Calculated properties

DFT-r2SCAN predicts that an O vacancy holding one H (charge 0; as H on metal; the missing O was bonded to 3 Ga; nearest metals Ga at 1.7 Å, Ga at 1.9 Å, Ga at 2.5 Å, Ga at 3.3 Å and Ga at 3.3 Å) in amorphous Ga2O3 (a-Ga2O3) (remark: not checked against measurements; a learned potential made the glass; this form is never the stable one in HSE06) has a standard deviation of the complete electron paramagnetic resonance line shape from hyperfine coupling to indium, gallium and hydrogen nuclei of 159.6 mT, an overall ESR hyperfine broadening from In, Ga and H nuclei (standard deviation σ, single dominant nucleus excluded) of 15.7 mT and a spin participation ratio (as a fraction of a cell of about 180 atoms) of 0.020.

HSE06 on r2SCAN geometries predicts that an O vacancy (charge +1; the missing O was bonded to 1 In, 1 Ga and 1 Zn; nearest metals Ga at 1.9 Å, Zn at 2.0 Å, In at 2.6 Å, In at 3.1 Å and Ga at 3.4 Å) in In-Ga-Zn oxide (amorphous, 1:2:1 metal atomic ratio) (remark: not checked against measurements; a learned potential made the glass; this form is never the stable one in HSE06) has a standard deviation of the complete electron paramagnetic resonance line shape from hyperfine coupling to indium, gallium and hydrogen nuclei of 773.8 mT, an overall ESR hyperfine broadening from In, Ga and H nuclei (standard deviation σ, single dominant nucleus excluded) of 17.7 mT and a spin participation ratio (as a fraction of a cell of about 170 atoms) of 0.023.

LAK on r2SCAN geometries gives an O vacancy (charge +1; the missing O was bonded to 3 Ga; nearest metals Ga at 1.8 Å, Ga at 1.8 Å, Ga at 2.0 Å, Ga at 3.3 Å and Ga at 3.5 Å) in amorphous In-Ga oxide (In:Ga = 1:5) (remark: not checked against measurements; a learned potential made the glass; this form is never the stable one in HSE06) a standard deviation of the complete electron paramagnetic resonance line shape from hyperfine coupling to indium, gallium and hydrogen nuclei of 91.1 mT, an overall ESR hyperfine broadening from In, Ga and H nuclei (standard deviation σ, single dominant nucleus excluded) of 10.2 mT and a spin participation ratio (as a fraction of a cell of about 180 atoms) of 0.034.

DFT-r2SCAN predicts that an O vacancy (charge +1; the missing O was bonded to 1 Ga and 2 Zn; nearest metals Ga at 1.6 Å, Zn at 1.6 Å, Zn at 2.5 Å, Ga at 3.3 Å and Ga at 3.3 Å) in amorphous gallium-zinc oxide (1:1 Ga:Zn) (remark: not checked against measurements; a learned potential made the glass; this form is never the stable one in HSE06) has a standard deviation of the complete electron paramagnetic resonance line shape from hyperfine coupling to indium, gallium and hydrogen nuclei of 50.6 mT, an overall ESR hyperfine broadening from In, Ga and H nuclei (standard deviation σ, single dominant nucleus excluded) of 2.9 mT and a spin participation ratio (as a fraction of a cell of about 160 atoms) of 0.046.

HSE06 on r2SCAN geometries gives an O vacancy (charge +1; the missing O was bonded to 2 Ga and 2 Zn; nearest metals Zn at 1.8 Å, Ga at 2.1 Å, Ga at 2.4 Å, Zn at 2.6 Å and Ga at 3.1 Å) in a-InGaZnO4 (low density, 5.53 g/cc) (remark: not checked against measurements; a learned potential made the glass; this form is never the stable one in HSE06) a standard deviation of the complete electron paramagnetic resonance line shape from hyperfine coupling to indium, gallium and hydrogen nuclei of 58.6 mT, an overall ESR hyperfine broadening from In, Ga and H nuclei (standard deviation σ, single dominant nucleus excluded) of 2.4 mT and a spin participation ratio (as a fraction of a cell of about 170 atoms) of 0.037.

HSE06 on r2SCAN geometries predicts that an O vacancy (charge +1; the missing O was bonded to 1 In, 1 Ga and 2 Zn; nearest metals Ga at 1.9 Å, Zn at 2.2 Å, Zn at 2.2 Å, In at 2.9 Å and Ga at 3.2 Å) in In-Ga-Zn oxide (amorphous, 4:2:3 metal atomic ratio) (remark: not checked against measurements; a learned potential made the glass; this form is never the stable one in HSE06) has a standard deviation of the complete electron paramagnetic resonance line shape from hyperfine coupling to indium, gallium and hydrogen nuclei of 52.5 mT, an overall ESR hyperfine broadening from In, Ga and H nuclei (standard deviation σ, single dominant nucleus excluded) of 8.6 mT and a spin participation ratio (as a fraction of a cell of about 170 atoms) of 0.045.

LAK on r2SCAN geometries gives an O vacancy (charge +1; the missing O was bonded to 4 Zn; nearest metals Zn at 2.0 Å, Zn at 2.0 Å, Zn at 2.1 Å, Zn at 2.2 Å and Zn at 2.8 Å) in amorphous gallium-zinc oxide (1:5 Ga:Zn) (remark: not checked against measurements; a learned potential made the glass; it may ionize in a larger cell; this form is never the stable one in HSE06) a standard deviation of the complete electron paramagnetic resonance line shape from hyperfine coupling to indium, gallium and hydrogen nuclei of 2.4 mT, an overall ESR hyperfine broadening from In, Ga and H nuclei (standard deviation σ, single dominant nucleus excluded) of 1.0 mT and a spin participation ratio (as a fraction of a cell of about 150 atoms) of 0.147.

HSE06 on r2SCAN geometries predicts that an O vacancy (charge +1; the missing O was bonded to 2 Ga and 1 Zn; nearest metals Ga at 1.8 Å, Ga at 1.9 Å, Zn at 2.7 Å, Ga at 3.5 Å and Zn at 3.6 Å) in In-Ga-Zn oxide (amorphous, 1:3:2 metal atomic ratio) (remark: not checked against measurements; a learned potential made the glass; this form is never the stable one in HSE06) has a standard deviation of the complete electron paramagnetic resonance line shape from hyperfine coupling to indium, gallium and hydrogen nuclei of 50.4 mT, an overall ESR hyperfine broadening from In, Ga and H nuclei (standard deviation σ, single dominant nucleus excluded) of 33.2 mT and a spin participation ratio (as a fraction of a cell of about 170 atoms) of 0.043.

LAK on r2SCAN geometries predicts that an O vacancy (charge +1; the missing O was bonded to 1 In, 1 Ga and 2 Zn; nearest metals Ga at 1.7 Å, Zn at 2.2 Å, In at 2.4 Å, Zn at 2.9 Å and Ga at 3.2 Å) in In-Ga-Zn oxide (amorphous, 1:1:2 metal atomic ratio) (remark: not checked against measurements; a learned potential made the glass; this form is never the stable one in HSE06) has a standard deviation of the complete electron paramagnetic resonance line shape from hyperfine coupling to indium, gallium and hydrogen nuclei of 64.9 mT, an overall ESR hyperfine broadening from In, Ga and H nuclei (standard deviation σ, single dominant nucleus excluded) of 8.5 mT and a spin participation ratio (as a fraction of a cell of about 160 atoms) of 0.045.

DFT-r2SCAN predicts that interstitial H (charge 0; as H on metal; nearest metals Zn at 1.7 Å, Ga at 2.0 Å, In at 2.9 Å, In at 3.0 Å and Ga at 3.2 Å) in In-Ga-Zn oxide (amorphous, 2:1:2 metal atomic ratio) (remark: not checked against measurements; a learned potential made the glass; the structure isn't a minimum in HSE06; this form is never the stable one in HSE06) has a standard deviation of the complete electron paramagnetic resonance line shape from hyperfine coupling to indium, gallium and hydrogen nuclei of 15.7 mT, an overall ESR hyperfine broadening from In, Ga and H nuclei (standard deviation σ, single dominant nucleus excluded) of 7.6 mT and a spin participation ratio (as a fraction of a cell of about 160 atoms) of 0.044.

LAK on r2SCAN geometries gives interstitial H (charge 0; as H on metal; nearest metals Zn at 1.7 Å, In at 2.3 Å, Zn at 2.5 Å, Ga at 2.6 Å and Ga at 3.2 Å) in In-Ga-Zn oxide (amorphous, 1:3:6 metal atomic ratio) (remark: not checked against measurements; a learned potential made the glass; the structure isn't a minimum in HSE06; this form is never the stable one in HSE06) a standard deviation of the complete electron paramagnetic resonance line shape from hyperfine coupling to indium, gallium and hydrogen nuclei of 23.2 mT, an overall ESR hyperfine broadening from In, Ga and H nuclei (standard deviation σ, single dominant nucleus excluded) of 14.2 mT and a spin participation ratio (as a fraction of a cell of about 150 atoms) of 0.038.

LAK on r2SCAN geometries gives an O vacancy (charge +1; the missing O was bonded to 1 Ga and 2 Zn; nearest metals Ga at 1.8 Å, Zn at 2.0 Å, Zn at 2.3 Å, Ga at 3.2 Å and Ga at 3.5 Å) in In-Ga-Zn oxide (amorphous, 1:4:1 metal atomic ratio) (remark: not checked against measurements; a learned potential made the glass; this form is never the stable one in HSE06) a standard deviation of the complete electron paramagnetic resonance line shape from hyperfine coupling to indium, gallium and hydrogen nuclei of 80.1 mT, an overall ESR hyperfine broadening from In, Ga and H nuclei (standard deviation σ, single dominant nucleus excluded) of 18.2 mT and a spin participation ratio (as a fraction of a cell of about 170 atoms) of 0.039.